DFT results

r2SCAN+D3(BJ) predicts that Nb2W2S7Te in P1, no. 1 has a lattice parameter a of 3.235 Å, a length of lattice vector b of 5.727 Å and a lattice constant c of 13.08 Å.

r2SCAN gives Hf2GeN in P6_3/mmc, no. 194 a lattice parameter a of 3.243 Å and a lattice constant c of 13.33 Å.

r2SCAN predicts that a substitutional Sn impurity at the Zn site in Mg4NiZn in Fmmm, no. 69 (1 out of 4) has a lattice parameter a of 9.136 Å, a length of lattice vector b of 9.146 Å, a lattice constant c of 10.86 Å, a mean dopant-site bond length (CN = 10) of 2.879 Å and a change in average atomic volume of 2.711 %.

PBEsol gives HfZr2Cr2N5 in C2/m, no. 12 a lattice parameter a of 9.737 Å, a length of lattice vector b of 4.449 Å and a lattice constant c of 6.856 Å.